freestanding HfO2 membrane with (111) faces and 5 cation layers, derived from the polar oIII polymorph (Pca2_1), P_s along c, 2 × (F⁻ adsorbed on the + face, F replacing O on the − face) per cell of area 45 Å² by PBEsol on r²SCAN+rVV10 geometries (remark: not checked against measurements) => E(parent bulk) − E(monoclinic P21/c bulk) 60.0 meV per cation, ΔE_vac (P+ surface minus P− surface) 0.05 eV
freestanding Hf0.5Zr0.5O2 membrane with (111) faces and 8 cation layers, derived from the polar oIII polymorph (Pca2_1), polar axis along c, alternating Hf and Zr planes, 4 H2O adsorbed per 45 Å² surface cell on each side by PBEsol on r²SCAN+rVV10 geometries (remark: not checked against measurements) => E(parent bulk) − E(monoclinic P21/c bulk) 55.2 meV per cation
a free-standing (101) film of 8 cation layers cut from non-polar orthorhombic (Pbcn) ZrO2, indexed on a 5.0 × 5.6 × 5.2 Å cell, with 3 H2O taken up on each face per 41 Å² cell by PBEsol on r²SCAN+rVV10 geometries (remark: not checked against measurements) => E(parent bulk) − E(monoclinic P21/c bulk) 159.5 meV per cation